Calculated properties

r2SCAN run on orthorhombic Li2ZnGe3 (lithium zinc germanide) (Pna2_1, no. 33) finished: net magnetic moment μ = 0.0 μB per atom
PBE run on rhombohedral Li3PtSi (lithium platinum silicide) (R3m, no. 160) finished: net magnetic moment μ = 0.0 μB per atom
r2SCAN+rVV10 run on YSbBr6 (P312) finished: net magnetic moment μ = 0.0 μB per atom
vdW-DF3-opt2 run on rhombohedral CaGaCl3 (calcium gallium chloride) (R-3, no. 148) finished: net magnetic moment μ = 0.0 μB per atom
r2SCAN+rVV10 run on jeppeite (potassium hexatitanate) finished: net magnetic moment μ = 0.0 μB per atom
r2SCAN run on trigonal ZrBeP2 (zirconium beryllium phosphide) (P3m1, no. 156) finished: net magnetic moment μ = 0.0 μB per atom
r2SCAN run on fergusonite yttrium niobate finished: net magnetic moment μ = 0.0 μB per atom
r2SCAN run on orthorhombic lanthanum yttrium sulfide (Pnma, no. 62) finished: net magnetic moment μ = 0.0 μB per atom
r2SCAN run on tetragonal zinc thioaluminate (I-4, no. 82) finished: net magnetic moment μ = 0.0 μB per atom
HSE06 run on cubic cobalt triphosphide (Im-3, no. 204) finished: net magnetic moment μ = 0.0 μB per atom
r2SCAN run on hexagonal Ca2TaWN4 (calcium tantalum tungsten nitride) (P-6m2, no. 187) finished: net magnetic moment μ = 0.0 μB per atom
r2SCAN+rVV10 run on tetragonal KNa2BF6 (I-4m2, no. 119) finished: net magnetic moment μ = 0.0 μB per atom
r2SCAN run on rhombohedral CaTaN2 (calcium tantalum nitride) (R-3m, no. 166) finished: net magnetic moment μ = 0.0 μB per atom
PBE run on monoclinic GaAlV2O8 (gallium aluminum vanadium oxide) (Cm, no. 8) finished: net magnetic moment μ = 0.0 μB per atom
r2SCAN run on cubic Ta2TcOs intermetallic (Fm-3m, no. 225) finished: net magnetic moment μ = 0.0 μB per atom
r2SCAN+rVV10 run on Cs2TiOF4 (P4mm) finished: net magnetic moment μ = 0.0 μB per atom